Computed values

| Compound | Space group | Theory | Remark | Polycrystalline longitudinal elastic wave velocity vl [km s⁻¹] | Aggregate shear-wave velocity VS [km s⁻¹] | Debye temperature derived from elastic moduli [K] |
|---|---|---|---|---|---|---|
| cubic Ba3SnO5 | P-43m | r2SCAN | doubtful: the cell is unstable against strain in DFT | 4.011 | 1.512 | 186.2 |
| trigonal TlMgSbBr6 | P-31m | PBEsol | doubtful: it relaxed to a cell whose proportions differ from the given one's by over 8% | 1.795 | 0.920 | 94.21 |
| cubic BeCu3Te4 | P-43m | SevenNet-0 (machine-learned potential) | - | 3.261 | 0.747 | 87.16 |
| Cu3Co2PtNi2 | Fmmm | PBEsol | - | 5.285 | 2.666 | 394.8 |